Computed values

compound & space group & method & theoretical bandgap [eV] \\
\hline
tetragonal Co4TiGe6 & No. 121 & HISS & 0.00 \\